Task: estimate the DFT-LDA result for Cd2S2TeZn [P3m1].
Answer: theoretical electronic band gap 0.00 eV

Q: What does DD-RSH-CAM give for Cs2LiSb [F-43m]?
A: The theoretical electronic band gap is 1.71 eV.

Q: What does GW (G0W0@r²SCAN) give for Se2SnSr [R-3m]?
A: The theoretical electronic band gap is 1.77 eV.

Q: What does HSE12 give for NbSb2Sn2Zr [P4mm]?
A: The theoretical electronic band gap is 0.00 eV.

Task: estimate the LDA+U result for LaHBr2 [P63/mmc].
Answer: theoretical electronic band gap 3.39 eV

Q: What does rVV10 give for BrCl2P [P1] (keeping the AsCl2Br lattice)?
A: The theoretical electronic band gap is 2.33 eV.

Task: estimate the DD-RSH-CAM result for CaWO4 [I41/a] (+3% uniaxial strain along [001], other dimensions held).
Answer: theoretical electronic band gap 7.58 eV

Task: estimate the mBEEF result for ScNbW4 [F-43m].
Answer: theoretical electronic band gap 0.00 eV

Task: estimate the HSE06 hybrid DFT result for HfNbRuZn [I4/mmm] (+3.38% shear strain between [001] and [110]).
Answer: theoretical electronic band gap 0.00 eV

Q: What does HLE17 give for HIOSr [P63mc] (external pressure of 1.5 GPa)?
A: The theoretical electronic band gap is 5.09 eV.

Task: estimate the HSE06 hybrid DFT result for N4RuTiW2 [P-3m1].
Answer: theoretical electronic band gap 0.00 eV

Experiment gives unstrained AlPO4 (phase not stated) an optical gap of 8.1 eV.
Q: What does HSE06 hybrid DFT give for cristobalite-type aluminium orthophosphate [I-4] (+1.5% uniaxial deformation along [100])?
A: The theoretical electronic band gap is 7.46 eV.

Task: estimate the HSE06+D3(BJ) result for O8SeTe3 [Ama2].
Answer: theoretical electronic band gap 4.55 eV

Q: What does HSE06 hybrid DFT give for Nb2Ni [I4/mcm] (ε_biax = +2.4% in the (100) plane, all other strains zero)?
A: The theoretical electronic band gap is 0.00 eV.

Q: What does PBEsol+DMFT give for GeNiPt2 [Fmmm]?
A: The theoretical electronic band gap is 0.00 eV.

Q: What does HSE06 hybrid DFT give for LaPtCu4 [P-6m2]?
A: The theoretical electronic band gap is 0.00 eV.

Q: What does rev-vdW-DF2 give for ordered Mg0.25Cd0.75S0.25Se0.75 [R3m] (ε_biax = +2% in the (0001) plane, all other strains zero)?
A: The theoretical electronic band gap is 0.72 eV.

Q: What does HSE06 hybrid DFT give for AlPd3 [Immm]?
A: The theoretical electronic band gap is 0.00 eV.

Task: estimate the HSE06 hybrid DFT result for ordered Mg0.125Hg0.25Zn0.625Se [P3m1].
Answer: theoretical electronic band gap 1.10 eV

Task: estimate the HISS result for ordered Ca2IrIn0.5Ga0.5N [I4/mmm].
Answer: theoretical electronic band gap 0.00 eV

Q: What does r2SCAN meta-GGA give for AgLaZn2 [R-3m]?
A: The theoretical electronic band gap is 0.00 eV.

Task: estimate the mTASK result for AgF6KZr [P312].
Answer: theoretical electronic band gap 5.75 eV

Q: What does DFT (PBEsol) give for Bi2MgRb2Sr [P-4m2]?
A: The theoretical electronic band gap is 0.50 eV.

Task: estimate the HSEsol+SOC result for Ag2Au3Sn [R32] (keeping the Au3In2Sn lattice).
Answer: theoretical electronic band gap 0.00 eV